{"compound": "aqueous [Au(C2H8NO)(OH)(H2O)2]³⁺", "system": "square planar, singlet, ligand bound by 1 amine N, protonated at alcohol O ×2; ligand, in any protonation state: ethanolamine", "method": "ωB97M-V/SMD//B3LYP-D4 with no outer waters", "remark": "a structure keeps a stray imaginary mode", "Wiberg bond index (WBI) for Au–N(amine)": 0.54, "Wiberg bond index (WBI) between Au and the hydroxo ligand": 0.52, "lowest Wiberg index between gold and an aqua ligand": 0.30, "max. WBI(Au–OH2)": 0.32}
{"compound": "OH-covered a-SiO2 with 4.1 OH nm⁻²", "system": "reaction O-H* + (O)2GaMe* → (O)3Ga* + CH4 (later ligand exchange; following O-H* + GaMe3 → O-GaMe2* + CH4 and then O-H* + O-GaMe2* → (O)2GaMe* + CH4; the grafted Ga is bonded to two O of the surface), surface supercell of 1.45 nm²", "method": "r²SCAN+rVV10", "remark": "one patch of a glass that a learned potential made", "zero-point vibrational energy correction to the barrier height [eV]": -0.12}